Computed values

low-density amorphous structure of InGaZnO4 at 5.53 grams per cubic centimetre, O atom (bonded to 2 Ga and 1 Zn at 1.87 to 1.99 Å), defect-free, quenched sample 8 by HSE06 on r2SCAN geometries (remark: such values missed their lab check; a learned potential made the glass; the sign means little, as η is near 1) -> oxygen-17 quadrupolar coupling C_Q 4.54 MHz